Calculated properties

VWMoPd (space group I4mm, #107) / PBEsol / bulk modulus B 250 GPa
A15 Mo3Sn (space group Pm-3n), Y substituting for Mo, 1 in 24 / r²SCAN / energy of substitution 0.52 eV
CaBi2O6(11-20) surface (space group P-31m, #162), 11.1 Å slab / HSE06 / calculated direct band gap 2.373 eV
Ti3MoC4(100) surface (space group I4/mmm, #139), 10.7 Å slab / BEEF-vdW / work function φ 4.18 eV
SrRuSn3 (space group I4mm), (100) surface, 4.8 Å film / PBEsol / work function φ 3.88 eV
YCuP (space group P-6m2), (11-20) surface, 11.7 Å film / r2SCAN+SOC / work function φ 3.85 eV
La3Ir (space group Pnma), (100) surface, 11.0 Å film / r2SCAN+D3(BJ) / electronic DOS in a window of about ±0.2 eV centered on the Fermi energy 1.252 states/eV per atom
CdHgZn5Te7 (space group R3m, #160), V(Te)^{0} center (site 7 of 7), supercell size: 42 atoms / HISS / calculated largest E_g near the Fermi energy 1.637 eV / calculated gap between the highest occupied and lowest unoccupied levels 1.637 eV